InGaZnO4 quenched into the amorphous state at 3 K ps⁻¹, Ga atom (bonded to 4 O; 3.20 Å from the defect) at an O vacancy holding one H (charge +1; as H on metal; the missing O was bonded to 2 In, 1 Ga and 1 Zn; nearest metals In at 2.1 Å, Zn at 2.2 Å, Ga at 2.2 Å, In at 2.8 Å and Ga at 3.3 Å)
functional: LAK on r²SCAN geometries
remark: such values missed their lab check; a learned potential made the glass; includes a lasting rearrangement of the glass; the sign means little, as η is near 1
⁷¹Ga quadrupole coupling C_Q (eQV_zz/h): 22.1 MHz